Calculated properties

1. monoclinic ordered NiSe1.5S0.5 (space group C2/m, #12): r2SCAN+rVV10 DOS within ~0.4 eV of E_F 0.442 states/eV per atom
2. tetragonal Cu2BaO2 (space group I41/amd, #141), Zr at the Cu position, substituted fraction x = 1/12: r2SCAN+rVV10 substitution energy E_sub 0.13 eV
3. tetragonal Ni2PtFe3 (space group P4/mmm, #123): DFT (LDA) DOS within ~0.2 eV of E_F 0.779 states/eV per atom, DOS spin polarization near E_F -53.65 %, maximum atom-resolved spin moment 2.744 μ_B
4. orthorhombic Mo3VNb (space group Cmcm, #63), (001) surface plane, 6.6 Å thick film: BEEF-vdW (remark: doubtful: it includes the strain energy of another functional's geometry) surface energy 2.84 J m⁻²
5. cubic boron arsenide, Au at the B position, substituted fraction x = 1/27: DD-r2SCANH (remark: doubtful: the moment doesn't fit the electron count, so bands are partly filled on this k-mesh) calculated largest gap near E_F 0.516 eV, calculated energy separation between the highest filled and lowest empty states 0.000 eV, net spin magnetic moment per cell 0.750 μ_B, maximum atom-resolved spin moment 0.122 μ_B [measured: undoped BAs (F-43m): band gap = 1.8 eV (approximate value)]
6. Sc6CrTe2 (space group P-62m), Se substituting for Te, 1 in 6: DFT (PBEsol) DOS within ~0.4 eV of E_F 0.809 states/eV per atom
7. ZnWO4 (space group P2/c), Se substituting for O (2-fold site), 1 in 16: WC (remark: doubtful: it includes the strain energy of another functional's geometry) substitution energy E_sub 5.01 eV
8. teepleite (Na2H4BO4Cl), Te at the Cl position, substituted fraction x = 1/4: SevenNet-l3i5 (machine-learned potential) substitution energy E_sub 3.27 eV
9. hexagonal Y2CS (space group P63/mmc, #194), Si at the C position, substituted fraction x = 1/8: DFT (r2SCAN) a 3.756 Å, c 12.97 Å, average distance from the impurity site to the 6 nearest atoms 2.699 Å, change in average atomic volume 3.004 %
10. HfZn2Ga2 (space group Cmcm): PET-OMat-S (machine-learned potential) wavenumber of the lowest-lying optical phonon at the Brillouin zone centre (negative if imaginary) 64.37 1/cm
11. monoclinic cobalt phosphosulfide (CoPS) (space group P21/c, #14), (010) surface plane, 13.4 Å thick film: HISS (remark: doubtful: it includes the strain energy of another functional's geometry) surface energy 1.61 J m⁻²
12. orthorhombic Ba2Pd4As3Bi (space group C222, #21): DFT (r2SCAN) a 6.497 Å, lattice constant b 6.503 Å, c 10.59 Å
13. alpha-PbO2-type manganese(II) fluoride: PBEsol+DMFT largest screened d-shell local moment in the paramagnetic phase 4.920 μ_B, maximum instantaneous local moment of a d shell 4.928 μ_B
14. tetragonal ScYAs2O8 (space group I-4m2, #119), neutral antisite As on the Sc sublattice, 48 atoms per supercell: r2SCAN+D3(BJ) calculated largest gap near E_F 4.590 eV, calculated energy separation between the highest filled and lowest empty states 4.590 eV
15. Co3Ga4 (space group R-3m): PET-OMat-S (machine-learned potential) (remark: without LO-TO splitting) top zone-centre optical mode 254 1/cm
16. trigonal Y2Cs2S3Te (space group P3m1, #156), (11-20) surface plane, 8.3 Å thick film: r2SCAN+D3(BJ) CBM depth below vacuum 1.63 eV
17. monoclinic GaIn3TeSeS2 (space group Pm, #6): AM05 (remark: doubtful) conduction-band effective mass 0.23 m_0
18. tetragonal CuSrGe (space group P4/nmm, #129), neutral Cu vacancy, 24 atoms per supercell: hybrid DFT (HSE06) DOS within ~0.4 eV of E_F 0.448 states/eV per atom
19. trigonal Zn2RbCsP2 (space group P-3m1, #164), (11-20) surface plane, 8.1 Å thick film: DFT (r2SCAN) CBM depth below vacuum 1.68 eV
20. monoclinic Sr6Se2Te3S (space group Cm, #8): hybrid DFT (HSE06) calculated VBM–CBM gap 2.51 eV
21. trigonal PoBiBr (space group P3m1, #156): rVV10 wavenumber of the lowest-lying optical phonon at the Brillouin zone centre (negative if imaginary) 65.71 1/cm
22. rhombohedral Zr3Hf2C2N3 (space group R3m, #160): DFT (r2SCAN) a 3.263 Å, c 39.98 Å
23. hexagonal GaMnTiC (space group P-6m2, #187), neutral C vacancy, 32 atoms per supercell: DFT (r2SCAN) mean outward NN displacement Δr around the defect 0.033 Å, maximum change in position of a host atom 0.059 Å
24. Ti4NiBi2 (space group I4/mcm), (101) surface, 10.8 Å film: BEEF-vdW (remark: doubtful: it includes the strain energy of another functional's geometry) surface energy 1.44 J m⁻²
25. Sc5Si3 (space group P63/mcm), Ca substituting for Sc (8-fold site), 1 in 30: hybrid DFT (HSE06) substitution energy E_sub 1.39 eV
26. trigonal GaRaAs (space group P3m1, #156), (11-20) surface plane, 6.5 Å thick film: DFT (r2SCAN) surface energy 0.41 J m⁻²
27. monoclinic Co2Rh3Ir3Zr8 (space group Cm, #8): DFT (r2SCAN) average bond length from Rh to its 11 closest atoms 2.876 Å, average bond length from Ir to its 11 closest atoms 2.869 Å
28. triclinic bismuth selenide (Bi2Se3) (space group P-1, #2), neutral Se vacancy (4-fold site), 30-site supercell, μ_Bi at the Bi-rich limit: DFT (LDA) (remark: doubtful: it includes the strain energy of another functional's geometry) defect formation enthalpy ΔH_f 1.21 eV
29. NiAg2Cu4 (space group I4mm), neutral Ni vacancy, 35-atom cell: HISS DOS within ~0.4 eV of E_F 0.222 states/eV per atom
30. rhombohedral SnGe4Se2Te3 (space group R3m, #160), (11-20) surface plane, 4.1 Å thick film: MS-PBEl ionization potential 4.69 eV
31. Y6In2NO (space group Fm-3m), S substituting for N, 25% S: hybrid DFT (HSE06) DOS within ~0.4 eV of E_F 0.419 states/eV per atom
32. Mg5VRh6 (space group Cmmm), (010) surface, 6.5 Å film: vdW-DF-C09 DOS within ~0.2 eV of E_F 0.586 states/eV per atom